{"formula": "Ca4AsP7", "sg": "Cm", "xc": "PBEsol", "remark": "doubtful: the cell and its end members may not have kept one structure", "mixing energy relative to CaAs2 and CaP2 in the P21/m structure [meV atom⁻¹]": -5.834}